DFT results

## cubic SnGaCu$_2$ (No. 225)
r2SCAN, with independent particles results
extinction coefficient κ of the film at a wavelength of 365 nm: 3.18
optical constant n of the film at a wavelength of 365 nm: 0.87

## rhombohedral In$_3$Ag$_3$Mg (No. 160)
r2SCAN, with independent particles results
extinction coefficient κ of the film at a wavelength of 365 nm: 3.29
optical constant n of the film at a wavelength of 365 nm: 0.99